{"compound": "one argon atom introduced into the amorphous Ta4N5 structure", "system": "in one cell, at the most stable site, with nearby atoms Ta 2.64, N 2.76, Ta 2.95, N 2.96, N 3.03, N 3.03, Ta 3.23, Ta 3.37 Å away", "method": "r²SCAN", "remark": "a most stable site has a host atom moved to another place, and a lower one may have been missed; a learned potential made the glass", "lowest of the three normal-mode frequencies of argon in a rigid host [cm^-1]": 137, "frequency of the second-lowest of the three argon vibrational modes with the host held fixed [cm^-1]": 170, "ν_max of the three Ar modes (host fixed) [cm^-1]": 244}
{"compound": "one argon atom introduced into the amorphous Ti35Al15N50 structure", "system": "in one cell, at the most stable site, with nearby atoms Ti 2.57, Ti 2.58, Ti 2.58, N 2.69, Al 2.71, N 2.72, N 2.83, N 2.83, N 2.85, Ti 3.01, Ti 3.06, Ti 3.16 Å away", "method": "r²SCAN", "remark": "a most stable site has a host atom moved to another place, and a lower one may have been missed; a learned potential made the glass", "lowest of the three normal-mode frequencies of argon in a rigid host [cm^-1]": 176, "frequency of the second-lowest of the three argon vibrational modes with the host held fixed [cm^-1]": 238, "ν_max of the three Ar modes (host fixed) [cm^-1]": 267}